BaSrSc4O8 (P-31m)
functional: LAK
formation energy: -3.5 eV/atom

barium scandium tantalum oxide Ba$_2$ScTaO$_6$ (P4/mmm, #123)
functional: DFT (r2SCAN)
formation energy: -3.5 eV/atom

Ag2CdSnSTe3 (Cc)
functional: DFT-LDA
remark: doubtful: it includes the strain energy of another functional's geometry
formation energy: -0.2 eV/atom

intermetallic TiNi$_4$Al$_5$ (P4/mmm, #123)
functional: PET-OMat-S (machine-learned potential)
formation energy: -0.6 eV/atom

LaIrAg (Imma)
functional: hybrid DFT (HSE06)
formation energy: -0.4 eV/atom

intermetallic Fe$_3$Rh (Fm$\bar{3}$m, #225)
functional: hybrid DFT (HSE06)
remark: doubtful: it includes the strain energy of another functional's geometry
formation energy: -0.3 eV/atom

CuSiF$_6$ (R$\bar{3}$, #148)
functional: DFT (PBEsol)
formation energy: -2.5 eV/atom

WReS$_3$Se (P3m1, #156)
functional: r²SCAN-L
remark: doubtful: it includes the strain energy of another functional's geometry
formation energy: -0.5 eV/atom

Ba4CaTe5 (R-3m)
functional: hybrid DFT (HSE06)
formation energy: -2.0 eV/atom

tungsten titanium tin sulfide WTiSn$_2$S$_8$ (C2/m, #12)
functional: hybrid DFT (HSE06)
remark: doubtful: it includes the strain energy of another functional's geometry
formation energy: -0.6 eV/atom

Pb$_2$AgCu$_3$S$_4$Se$_2$ (P1, #1)
functional: DFT (r2SCAN)
formation energy: -0.3 eV/atom

ruthenium bismuth oxide Ru$_2$BiO$_6$ (P$\bar{3}$1m, #162)
functional: OFR2
formation energy: -1.1 eV/atom

SnCdAgCuSe$_2$Te$_2$ (P1, #1)
functional: PET-MAD-S 1.6 (machine-learned potential)
formation energy: -0.4 eV/atom

potassium lithium sulfide KLi$_3$S$_2$ (R$\bar{3}$m, #166)
functional: RPA@r²SCAN
formation energy: -1.4 eV/atom

Ag$_2$MgSiSe$_4$ (I$\bar{4}$2m, #121)
functional: mBEEF
formation energy: -0.6 eV/atom

Ni3Ag (Pm-3m)
functional: RPA@PBEsol
remark: doubtful: it includes the strain energy of another functional's geometry
formation energy: 0.2 eV/atom